Simulation summary

According to r2SCAN, Ag3P11 (Cm, no. 8) (for T = 600 K) has a κ_L of 1.1 W/(m·K), a lattice thermal conductivity κ_l in the absence of isotopic disorder of 1.1 W/(m·K), a lattice contribution to the thermal conductivity with 100 nm grains of 0.75 W/(m·K), a thermal diffusivity due to phonons of 0.55 mm²/s, a C_V of 1.94 MJ/(m³ K) and an anharmonic phonon line width in % of frequency (heat-capacity-weighted average) of 4.4. According to r2SCAN, Ba2SnS3F2 (Pnma, no. 62) has a √⟨u²⟩ per Cartesian component for Ba at 0 K of 0.038 Å, a √⟨u²⟩ per Cartesian component for Sn at 0 K of 0.039 Å, a √⟨u²⟩ per Cartesian component for S at 0 K of 0.056 Å and a √⟨u²⟩ per Cartesian component for F at 0 K of 0.067 Å. According to r2SCAN, ZnPd2PtO6 (Cmmm, no. 65) (for T = 600 K) has a median MFP of heat-carrying phonons of 22 nm, a median heat-carrier speed of 3.0 km/s and a median phonon scattering time for heat-carrying modes of 8.3 ps. At the r2SCAN level, Rb2NaHoF6 (I4/m, no. 87) shows a static ε_r of 9. At the r2SCAN with spin–orbit coupling level, p-type conduction in La2B4O9 (P-1, no. 2) (remark: The holes are so heavy that they may hop rather than move in bands, which the calculation assumes) shows a Seebeck coefficient (1e+18 cm⁻³ doping, 600 K) of 781 μV K⁻¹, a Seebeck coefficient (1e+19 cm⁻³ doping, 600 K) of 583 μV K⁻¹, a Seebeck coefficient (1e+20 cm⁻³ doping, 600 K) of 384 μV K⁻¹ and a Seebeck coefficient (1e+21 cm⁻³ doping, 600 K) of 184 μV K⁻¹. At the r2SCAN+U+rVV10 level, VO(OH)2 (vanadyl hydroxide) (C2/c, no. 15) shows an average on-site harmonic force constant for vanadium of 516 N/m, an average on-site harmonic force constant for oxygen of 346 N/m and an average on-site harmonic force constant for hydrogen of 214 N/m. At the r2SCAN level, ZrCr2 (Cmcm) shows a √⟨u²⟩ per Cartesian component for Zr at 298 K of 0.080 Å and a √⟨u²⟩ per Cartesian component for Cr at 298 K of 0.079 Å. According to r2SCAN+U and HSE06, Rb2NiO2 (I4/mmm, no. 139) has a ν of the strongest IR band of 834 cm^-1, an intensity of the strongest IR band of 719 km/mol, a total infrared intensity of 1179 km/mol and a highest infrared-active longitudinal optical mode frequency of 893 cm^-1. At the r2SCAN level, La3FeAlS7 (P63) (at 300 K) shows a lattice thermal conductivity along the a axis within a single 100 nm grain of 0.66 W/(m·K), a lattice thermal conductivity along the b axis within a single 100 nm grain of 0.66 W/(m·K) and an intragrain lattice thermal conductivity along c for a grain size of 100 nm of 0.97 W/(m·K). According to r2SCAN+U and HSE06, Co2(AsO4)Cl (P21/m, no. 11) has an optical permittivity ε_opt of 3.44, an ionic part of the relative permittivity of 3.73, a refractive index (RI) of 1.85, a double refraction of 0.062, a sub-bandgap reflectance of 0.090 and a clamped-ion polarisability of 12.1 Å³ per formula unit. According to r2SCAN, Rb2Cd(CO3)2 (R-3m, no. 166) has a 298 K rms displacement ⟨u_c²⟩^(1/2) of rubidium atoms of 0.169 Å, a square root of the mean-square displacement (MSD) of Rb along an axis normal to c at 298 K of 0.116 Å, a 298 K rms displacement ⟨u_c²⟩^(1/2) of cadmium atoms of 0.135 Å, a square root of the mean-square displacement (MSD) of Cd along an axis normal to c at 298 K of 0.099 Å, a 298 K rms displacement ⟨u_c²⟩^(1/2) of carbon atoms of 0.126 Å and a square root of the mean-square displacement (MSD) of C along an axis normal to c at 298 K of 0.105 Å. According to r2SCAN, NiV2S4 (C2/m, no. 12) has an atomic volume of 16 Å³/atom. According to r2SCAN+rVV10, ZnSnSbP (I212121, no. 24) (for T = 600 K) has a κ_L of 5.6 W/(m·K), a lattice thermal conductivity κ_l in the absence of isotopic disorder of 5.7 W/(m·K), a lattice contribution to the thermal conductivity with 100 nm grains of 3.1 W/(m·K), a thermal diffusivity due to phonons of 3.6 mm²/s, a C_V of 1.54 MJ/(m³ K) and an anharmonic phonon line width in % of frequency (heat-capacity-weighted average) of 1.8. According to r2SCAN+rVV10, Sr2ZnAs2 (Cmc21) has an average on-site harmonic force constant for strontium of 82 N/m, an average on-site harmonic force constant for zinc of 67 N/m and an average on-site harmonic force constant for arsenic of 99 N/m. According to r2SCAN, PdAs2O6 (palladium metaarsenate) (P-31m, no. 162) (for T = 300 K) has a κ_L of 21 W/(m·K), a lattice thermal conductivity κ_l in the absence of isotopic disorder of 21 W/(m·K), a lattice contribution to the thermal conductivity with 100 nm grains of 12 W/(m·K), a thermal diffusivity due to phonons of 7.8 mm²/s, a C_V of 2.72 MJ/(m³ K) and an anharmonic phonon line width in % of frequency (heat-capacity-weighted average) of 0.79. At the HSE06 with spin–orbit coupling level, mobile electrons in Ga4As3N (P-43m, no. 215) shows a Seebeck coefficient (1e+18 cm⁻³ doping, 900 K) of -9 μV K⁻¹, a Seebeck coefficient (1e+19 cm⁻³ doping, 900 K) of -25 μV K⁻¹ and a Seebeck coefficient (1e+20 cm⁻³ doping, 900 K) of -87 μV K⁻¹. According to r2SCAN+rVV10, AgIrCl6 (C2) has a vibrational free energy at 50 K of 32 meV/atom, a vibrational free energy at 100 K of 27 meV/atom, a vibrational free energy at 200 K of 6 meV/atom, a vibrational free energy at 298 K of -26 meV/atom, a vibrational free energy at 600 K of -165 meV/atom and a vibrational free energy at 1000 K of -408 meV/atom. According to r2SCAN with spin–orbit coupling, electrons in Ba3Mg2Cu2Sb4 (P-3m1) (remark: The undoped crystal's own electrons and holes change the coefficient by 10 μV/K or more up to 10¹⁸ per cm³ at 300 K, up to 10¹⁹ at 600 K and up to 10²⁰ at 900 K, and the second set's often at heavier doping and lower temperature too. Those values, of which some even have their sign reversed, hang on the gap, and on giving electrons and holes the same relaxation time. r2SCAN usually makes a gap too narrow. HSE06 gives these bands a gap of 0.56 eV) has a Seebeck coefficient (1e+18 cm⁻³ doping, 600 K) of 55 μV K⁻¹, a Seebeck coefficient (1e+19 cm⁻³ doping, 600 K) of -293 μV K⁻¹, a Seebeck coefficient (1e+20 cm⁻³ doping, 600 K) of -280 μV K⁻¹ and a Seebeck coefficient (1e+21 cm⁻³ doping, 600 K) of -112 μV K⁻¹. According to r2SCAN, Mg5(BO3)3F (Pnma) has a √⟨u_a²⟩ of Mg at 298 K of 0.072 Å, a r.m.s. amplitude of vibration of magnesium parallel to the b axis at 298 K of 0.069 Å, a 298 K rms displacement ⟨u_c²⟩^(1/2) of magnesium atoms of 0.070 Å, a √⟨u_a²⟩ of B at 298 K of 0.069 Å, a r.m.s. amplitude of vibration of boron parallel to the b axis at 298 K of 0.068 Å and a 298 K rms displacement ⟨u_c²⟩^(1/2) of boron atoms of 0.060 Å. At the HSE06 with spin–orbit coupling level, p-type conduction in BaSbO(BO3) (Pnma, no. 62) shows a peak relaxation-time-normalized power factor at room temperature of 30 ×10¹⁰ W/(m K² s), a peak relaxation-time-normalized power factor at 600 K of 42 ×10¹⁰ W/(m K² s) and a peak relaxation-time-normalized power factor at 900 K of 47 ×10¹⁰ W/(m K² s). According to r2SCAN with spin–orbit coupling, mobile electrons in BaZnB2O5 (C2, no. 5) has a Seebeck coefficient (1e+18 cm⁻³ doping, 600 K) of -500 μV K⁻¹, a Seebeck coefficient (1e+19 cm⁻³ doping, 600 K) of -304 μV K⁻¹ and a Seebeck coefficient (1e+20 cm⁻³ doping, 600 K) of -129 μV K⁻¹. According to r2SCAN with spin–orbit coupling, p-type conduction in Be2(BO3)(OH)·H2O (P1, no. 1) (remark: The holes are so heavy that they may hop rather than move in bands, which the calculation assumes) has a Seebeck coefficient (1e+18 cm⁻³ doping, 300 K) of 754 μV K⁻¹, a Seebeck coefficient (1e+19 cm⁻³ doping, 300 K) of 556 μV K⁻¹, a Seebeck coefficient (1e+20 cm⁻³ doping, 300 K) of 361 μV K⁻¹ and a Seebeck coefficient (1e+21 cm⁻³ doping, 300 K) of 188 μV K⁻¹. According to r2SCAN, K3FeO2 (P41212, no. 92) has a constant-volume specific heat capacity at 298 K of 0.658 J g⁻¹ K⁻¹. According to r2SCAN, Zr3O (R32, no. 155) has an a-axis plasma energy of 1.4 eV and a Drude plasma energy ħω_p in the c direction of 2.2 eV. At the HSE06 with spin–orbit coupling level, mobile electrons in MgZnTe2 (Cm, no. 8) shows a Seebeck coefficient (1e+18 cm⁻³ doping, 600 K) of -374 μV K⁻¹, a Seebeck coefficient (1e+19 cm⁻³ doping, 600 K) of -194 μV K⁻¹ and a Seebeck coefficient (1e+20 cm⁻³ doping, 600 K) of -103 μV K⁻¹. At the r2SCAN+rVV10 level, TaSbF10 (P-1) shows a constant-volume specific heat capacity at 298 K of 0.486 J g⁻¹ K⁻¹. At the r2SCAN with spin–orbit coupling level, AgAu3S2 (R-3m, no. 166) shows a Seebeck coefficient α at 900 K without doping of -576 μV K⁻¹. According to r2SCAN, Rb3CuF6 (I4/m, no. 87) has a ΔH_f of -2.5 eV atom⁻¹. At the r2SCAN level, hexagonal InGaO3 (P63/mmc, no. 194) shows a VBM shift per unit temperature at room temperature excluding lattice expansion of 0.47 meV/K, a fixed-lattice zero-point renormalisation of the valence band edge of 267 meV and a fixed-lattice ΔE_VBM(300 K) of 339 meV. According to r2SCAN, Ca3GaN3 (Cmcm, no. 63) has a vibrational free energy at 50 K of 56 meV/atom, a vibrational free energy at 100 K of 54 meV/atom, a vibrational free energy at 200 K of 44 meV/atom, a vibrational free energy at 298 K of 26 meV/atom, a vibrational free energy at 600 K of -69 meV/atom and a vibrational free energy at 1000 K of -251 meV/atom. At the r2SCAN level, Ca3Pd2 (R-3, no. 148) shows an electrical resistivity at 300 K of 20 μΩ cm. According to r2SCAN, weberite-type La3TaO7 has a ΔH_f of -3.6 eV atom⁻¹.